BiAlCl₆ (space group P2₁/c)
functional: r2SCAN+rVV10
nearest neighbours (Al–Cl): 2.15 Å
nearest neighbours (Bi–Cl): 2.43 Å